{"compound": "Sb_4 on clean TiC(100)", "system": "most stable flat-lying geometry", "method": "r2SCAN+rVV10", "shortest Sb-Sb internuclear distance in the cluster [Å]": 2.91, "minimum distance to surface C atoms [Å]": 2.14, "Q_Bader of the cluster [e]": 0.55, "total Hirshfeld spin moment of the cluster [μB]": 0.0, "cluster–support adhesion energy, E_adh (gas-phase cluster fixed in the adsorbed geometry as reference, positive for binding) [eV]": 8.83}
{"compound": "bare TiN(100)", "system": "ordered monolayer of the phosphonic acid C18H39O3P (R-PO(OH)2 → RPO3H* + ½ H2, R = octadecyl), 3.74 molecules per nm², 1 per cell", "method": "BEEF-vdW on rev-vdW-DF2 geometries", "remark": "not checked against measurements", "energy of reaction per attached molecule starting from the unfunctionalised substrate and the gas (negative if downhill) [eV]": -3.83, "work function of the bare surface [eV]": 3.15}
{"compound": "O2 adsorbed on Al/Cu-terminated θ-CuAl2(101)", "method": "optB88-vdW//rev-vdW-DF2", "remark": "the same calculation in rev-vdW-DF2 missed its lab check on binding energies; some starts fell apart, so it may be short-lived", "harmonic free energy of adsorption at 10 Pa and 200 °C [eV]": -2.00, "harmonic free energy of adsorption at 10 Pa and 300 °C [eV]": -1.76, "harmonic free energy of adsorption at 10 Pa and 400 °C [eV]": -1.51}
{"compound": "Co", "space_group": "Fm-3m", "system": "in tension along [111], other stresses relaxed", "method": "DFT-PBEsol", "remark": "past the first instability in PBEsol", "strain energy at 12.5% tensile strain [meV atom⁻¹]": 154.8, "strain energy at 15% tensile strain [meV atom⁻¹]": 209.9, "strain energy at 17.5% tensile strain [meV atom⁻¹]": 269.0, "strain energy at 20% tensile strain [meV atom⁻¹]": 330.5, "strain energy at 22.5% tensile strain [meV atom⁻¹]": 393.3, "strain energy at 25% tensile strain [meV atom⁻¹]": 456.6}
{"compound": "amorphous In-Zn oxide (In:Zn = 5:1)", "system": "O atom (bonded to 4 In; 3.02 Å from the defect) at an O vacancy holding one H (charge +1; as H on metal; the missing O was bonded to 4 In; nearest metals In at 2.1 Å, In at 2.2 Å, In at 2.2 Å, In at 2.4 Å and In at 3.8 Å)", "method": "DFT (r2SCAN)", "remark": "not checked against measurements; a learned potential made the glass; includes a lasting rearrangement of the glass; without the cell's charged background, about 0.2 eV higher per unit of positive charge; with the core hole its sign may differ", "initial-state ΔBE(O 1s) vs. the O mean in the defect-free film [eV]": 0.01, "initial-state O 1s core-level binding energy shift relative to the same atom in the defect-free structure [eV]": -0.01}
{"compound": "bare Pt(111)", "system": "ordered monolayer of the amine C8H19N (R-NH2 → RNH2*, R = octyl), 4.28 molecules per nm², 2 per cell", "method": "rev-vdW-DF2", "remark": "not checked against measurements", "energy of reaction per attached molecule starting from the unfunctionalised substrate and the gas (negative if downhill) [eV]": -1.62, "monolayer formation energy per unit area from the uncoated surface and the gas (negative if favourable) [eV/nm²]": -7.0, "work function of the bare surface [eV]": 5.99}
{"compound": "clean Cu(110) surface after addition of 8.4 Br/nm²", "system": "recoil ejection of Br from the surface, 3.157 eV Br recoil perpendicular to and away from the surface, site 0.16 Å below the outermost atom, 5 Br–Cu surface bonds, cell area 0.72 nm², 0 K, one run", "method": "r2SCAN molecular dynamics", "remark": "may be off, as the trajectory didn't conserve energy well", "change in potential energy ΔU at t = 21.55 fs [eV]": 0.43, "change in potential energy ΔU at t = 39.99 fs [eV]": 0.92, "change in potential energy ΔU at t = 65.42 fs [eV]": 1.43, "change in potential energy ΔU at t = 95.85 fs [eV]": 1.89, "change in potential energy ΔU at t = 125.35 fs [eV]": 2.19, "change in potential energy ΔU at t = 167.2 fs [eV]": 2.44}
{"compound": "clean Al(100) surface after addition of 6.3 Cl/nm²", "system": "recoil ejection of AlCl from the surface, kick along the outward normal to the group fragment of 1 Al and 1 Cl as a whole with ligands that it shared with its neighbours, which has 7 Al-Al and 1 Cl-Al bonds to the surface and whose Al lies 5.03 Å below the highest atom, 1.27 nm² cell at 0 K, one trajectory after a recoil of 4.885 eV", "method": "r2SCAN molecular dynamics", "magnetic moment within the fragment of 1 Al and 1 Cl's atomic spheres (at 141.13 fs) [μB]": 0.00, "magnetic moment within the fragment of 1 Al and 1 Cl's atomic spheres (at 176.19 fs) [μB]": 0.08, "magnetic moment within the fragment of 1 Al and 1 Cl's atomic spheres (at 213.66 fs) [μB]": 0.00, "magnetic moment within the fragment of 1 Al and 1 Cl's atomic spheres (at 261.85 fs) [μB]": 0.00, "magnetic moment within the fragment of 1 Al and 1 Cl's atomic spheres (at 312.49 fs) [μB]": 0.00}
{"compound": "Ru", "space_group": "P63/mmc", "system": "substitutional-interstitial W-N pair (W on the Ru site), supercell with 96 lattice sites", "method": "DFT (r2SCAN)", "remark": "not checked against measurements", "binding energy of the lowest-energy configuration found (positive = attractive) [eV]": 0.338}
{"compound": "monoclinic HfO2", "system": "Ti–N complex (Ti_Hf–N_O), charge 0, spin 1/2, on the O site with 3 Hf at a mean 2.08 Å, about C1 symmetry, nucleus: O with 3 Hf at 2.02 to 2.16 Å, 2.81 Å from the atom with the most spin", "method": "PBEsol on HSE06 geometries", "remark": "this charge is never the stable one", "Fermi contact hyperfine coupling a_iso of ¹⁷O [MHz]": -7.84, "¹⁷O dipolar hyperfine coupling T (A∥ = a_iso + 2T) [MHz]": -6.20, "eQV_zz/h at the ¹⁷O nucleus [MHz]": 0.79, "local spin population from Voronoi analysis [electrons]": 0.039}
{"compound": "zinc-blende GaP", "space_group": "F-43m", "system": "Zn–Zn complex (Zn_Ga–Zn_Ga), charge -1, spin 1/2, about C2v symmetry, nucleus: P with 2 Ga at 2.32 Å and 2 Zn at 2.39 Å, with the most spin", "method": "r2SCAN on HSE06 geometries", "remark": "probably depends on the cell's size", "local spin population from Voronoi analysis [electrons]": 0.182}
{"compound": "clean Sc2O3(111), bixbyite (D5_3) structure", "system": "reaction Sc* + Ga(CH3)3(g) → [1 Ga in Sc's place]* + Sc(CH3)3(g) at a top Sc atom (originally bonded to 5 O), periodic surface cell, 1.67 nm² in area", "method": "ωB97M-V//r2SCAN+rVV10", "remark": "not checked against measurements", "conversion reaction energy [eV]": 5.29}
{"compound": "amorphous indium-zinc oxide (1:1 In:Zn)", "system": "O atom (bonded to 2 In and 1 Zn; 3.49 Å from the defect) at interstitial H (charge -1; as H on metal; nearest metals Zn at 1.6 Å, Zn at 1.6 Å, In at 2.9 Å, In at 2.9 Å and In at 3.2 Å)", "method": "LAK on r2SCAN geometries", "remark": "such values missed their lab check; a learned potential made the glass; usually not the lowest form at this charge; includes a lasting rearrangement of the glass", "¹⁷O C_Q [MHz]": 5.19}
{"compound": "splitting of surface-bound HCO into surface-bound CH and O on the Al/Co-terminated (110) face of CoAl already carrying 3.3 Al(CH3) adsorbates per square nanometer", "system": "slab area 0.91 × 10⁻¹⁴ cm² per cell", "method": "harmonic transition-state theory on optB88-vdW//rev-vdW-DF2", "remark": "the same calculation in rev-vdW-DF2 missed its lab check on clean surfaces' barriers; the program warned about an electronic state", "log10 of the forward rate constant in s⁻¹ at 200 °C": 8.0, "log10 of the forward rate constant in s⁻¹ at 300 °C": 8.9, "log10 of the forward rate constant in s⁻¹ at 400 °C": 9.5, "log10(k_rev/s⁻¹) at 300 °C, per site at unit coverages": 1.2}
{"compound": "gas-phase conversion of SiH2I2 to SiHI2OCH(CH3)2 via protonolysis by CH3CH(CH3)OH with release of H2", "method": "ωB97M-V//ωB97X-D3(BJ)", "remark": "this method missed its lab check on activation energies", "enthalpy barrier at 298 K with respect to the free reactants on the singlet potential energy surface [kJ mol⁻¹]": 104.6}
{"compound": "Al in place of Hf at the 180° domain wall on (010) in polar orthorhombic (Pca21) Hf0.5Zr0.5O2", "system": "with the tetragonal pattern kept and the polar layers in register, cations ordered in planes that alternate along c, at -2% biaxial strain across the polar axis, charge -1, defect at (0, 0, 0) of the non-polar parent's cell, one defect per 53 Å² of wall", "method": "r2SCAN on r2SCAN+rVV10 geometries", "remark": "not checked against measurements; uncorrected for its images' field, which can attract the wall", "absolute energy difference between the two domains [eV]": 0.019}
{"compound": "bixbyite In2O3", "space_group": "Ia-3", "system": "Te on O's site, net spin 1 μB at charge +1 and 0 μB at charge 0", "method": "DD-r2SCAN", "remark": "one charge is never the lowest (negative U); the host also self-traps holes; such barriers missed their lab check, and real ones can be far lower", "ΔEb for h⁺ capture (Marcus), initial charge state 0 [eV]": 0.48}
{"compound": "rhombohedral YOF", "space_group": "R-3m", "system": "Bi on the Y site (Bi_Y)", "method": "hybrid DFT (HSE06)", "remark": "spin-orbit coupling matters here, and is left out; a charge may not be stable; the carriers may be the host's own; the host's gap may be too narrow", "double donor level (+2/+1) above Ev [eV]": 1.13, "double donor level (+2/+1) below Ec [eV]": 5.51}
{"compound": "fluorinated monoclinic HfO2(-111), with 18.3 F per nm²", "system": "reaction Hf(CO)* + 4 F* → Hf vacancy + HfF4(CO)(g) at a top Hf atom (originally bonded to 6 F; already out on the surface, 6.3 Å from its lattice site), in a rebuilt form of the surface, 1.31 nm² cell", "method": "RPBE//r2SCAN+rVV10", "remark": "not checked against measurements; a state may be metastable; the surface has many rebuilt forms, and lower ones may exist; the surface is metastable, as it has a lower form", "E_des of the etch product [eV]": 0.44}
{"compound": "migration of F interstitials along the (011) twin boundary in TiSi2 with the C54 structure", "system": "cell setting with a < b < c", "method": "DFT-PBEsol", "remark": "not checked against measurements", "migration barrier along [100] [eV]": 1.36, "migration barrier along [01-1] [eV]": 1.21}
{"compound": "Ta", "space_group": "Im-3m", "system": "Sb randomly substituted for Ta, defect-to-lattice-site ratio 12.0:100", "method": "r2SCAN on PBEsol geometries", "approximate Ta share of the projected DOS at the Fermi level [%]": 98, "approximate Sb share of the projected DOS at the Fermi level [%]": 2}
{"compound": "CH3OH* → CH3* + OH* on the Rh(211) surface with 1.7 (EtCp) nm⁻² preadsorbed", "system": "slab area 1.78 × 10⁻¹⁴ cm² per cell", "method": "rev-vdW-DF2", "remark": "this method missed its lab check on clean surfaces' barriers; a lower path, on which other bonds change too, may exist", "ETS − EIS, with the adsorbed reactant as initial state [eV]": 1.53, "reverse activation barrier from the separately adsorbed products [eV]": 2.44, "TS energy vs. gas-phase reactant [eV]": 0.77}
{"compound": "Mn-doped wurtzite ZnO with Mn on 4.17% of cation sites", "system": "zero external stress, random alloy modelled by one Zn46Mn2O48 SQS", "method": "r2SCAN+rVV10", "ECN(Zn)": 4.0, "average length of bonds to Zn [Å]": 1.967, "ECN(Mn)": 4.0, "average length of bonds to Mn [Å]": 2.029, "ECN(O)": 4.0, "average length of bonds to O [Å]": 1.969}
{"compound": "amorphous gallium-zinc oxide (1:1 Ga:Zn)", "system": "Ga atom (neighbours O at 1.85, 1.87 and 1.90 Å; H at 1.63 Å; nearest metal Zn at 2.95 Å; 1.63 Å from the defect) at an O vacancy holding one H (charge 0; as H on metal; the missing O was bonded to 3 Ga; nearest metals Ga at 1.9 Å, Ga at 2.0 Å, Ga at 2.4 Å, Zn at 2.9 Å and Zn at 3.4 Å)", "method": "LAK on r2SCAN geometries", "remark": "a learned potential made the glass; it may ionize in a larger cell; this form is never the stable one in HSE06", "spin-up minus spin-down s-electron count in the atomic PAW sphere [electrons]": 0.073, "spin-up minus spin-down p occupancy of the atom's PAW sphere [electrons]": 0.051, "net spin of d character in the atom's projector augmented-wave sphere [electrons]": 0.000}
{"compound": "polar orthorhombic Pca2₁ Hf0.5Zr0.5O2 with Si on an Hf site paired with a vacant O site at the 180° domain wall on (100)", "system": "wall reversing the tetragonal pattern but preserving polar-layer alignment, cations ordered in alternating c planes, one defect pair per 51 Å² of wall, overall charge 0, nonpolar parent-cell positions (0, 0, 0) and (0.25, -0.25, 0.25), oxygen site with 3-fold coordination", "method": "r2SCAN+rVV10", "remark": "not checked against measurements; the defect partly reverses its neighbours; the wall slides freely from some places", "domain-wall binding energy of the defect (positive = bound) [eV]": 0.192}
{"compound": "non-crystalline GeSe", "system": "reaction Ge-Ge + H2O → Ge-OH + H-Ge of one molecule with one Ge-Ge bond, at one 2.65 Å bond selected for low transition-state energy, attacked Ge coordinated by 2 Se and 2 Ge, leaving Ge by 2 Se and 2 Ge, its other bonds at 99°, 108° and 140° to the breaking bond", "method": "r2SCAN+rVV10", "remark": "barely checked against measurements; a learned potential made the glass; probably about 0.2 eV too low, to judge by coupled cluster on molecules; the highest of 2 saddles", "barrier height ΔE‡ relative to the infinitely separated molecule and glass [eV]": 0.86, "activation energy relative to the molecule's lowest-energy state next to the bond [eV]": 0.82}
{"compound": "Mo3Al", "space_group": "Pm-3n", "system": "Cr3Si-type structure, in shear on (011) along [100], other stresses relaxed", "method": "DFT (r2SCAN)", "ΔV/V0 at shear strain γ = 21% [%]": 1.7, "ΔV/V0 at shear strain γ = 24.5% [%]": 2.3, "ΔV/V0 at shear strain γ = 28% [%]": 3.0, "ΔV/V0 at shear strain γ = 31.5% [%]": 3.8, "ΔV/V0 at shear strain γ = 35% [%]": 4.6}
{"compound": "W adatom on Mo(211)", "method": "r2SCAN+rVV10", "remark": "the slab's magnetism may be an artefact", "distance to the closest Mo atom at the transition state for the easiest surface hop [Å]": 2.35, "height h at the TS of the most favorable hop, above the top atom of the clean surface [Å]": 1.02, "Bader charge at the saddle point for the most favorable hop [e]": -0.27, "magnitude of the Hirshfeld atomic spin population N↑ − N↓ of the adatom at the easiest hop's saddle point [μB]": 0.04}
{"compound": "OH-covered a-Ta2O5 with 4.7 OH nm⁻²", "system": "reaction O-H* + Zr(NEtMe)4 → O-Zr(NEtMe)3* + HNEtMe (first ligand exchange), slab model with a 1.27 nm² lateral cell", "method": "r2SCAN+rVV10", "remark": "one patch of a glass that a learned potential made", "zero-point energy correction to the reaction energy from the separated reactants to the separated products [eV]": 0.07}
{"compound": "diamond-cubic Ge", "space_group": "Fd-3m", "system": "Ga on Ge's site next to a vacancy of Ge, at the measured lattice, charge -2, spin 1/2, about Cs symmetry, nucleus: Ge with 4 Ge at 2.45 Å, 4.29 Å from the atom with the most spin, mean of 2 alike", "method": "hybrid DFT (HSE06)", "remark": "probably depends on the cell's size; sensitive to the k-mesh; the isotropic part lacks core polarization", "a_iso(⁷³Ge) [MHz]": -4.04, "⁷³Ge anisotropic hf coupling A_aniso (A∥ = A_iso + 2A_aniso) [MHz]": -1.14}
{"compound": "non-crystalline Hf2Si2O5N2", "system": "reaction Si-N + HCl → Si-Cl + H-N of one molecule with one Si-N bond, cleavage of one typical 1.7 Å bond between the attacked Si (bonded to 2 O, 2 N) and N (bonded to 3 Si, at 122° and 123° to the cleaved bond)", "method": "r2SCAN on r2SCAN+rVV10 geometries", "remark": "the same calculation in r2SCAN+rVV10 missed its lab check on reaction energies; a learned potential made the glass; other bonds change too; the search is unsure in glasses with a metal; the molecule splits at another bond first", "E(product) − E(empty glass) − E(free molecule) [eV]": 3.18}
{"compound": "2H-MoS2", "system": "Mn on the Mo site (Mn_Mo)", "method": "hybrid DFT (HSE06)", "remark": "less sure for a partly filled d or f shell; a charge may not be stable; this method missed its lab check", "double acceptor level (-1/-2) below Ec [eV]": 0.00}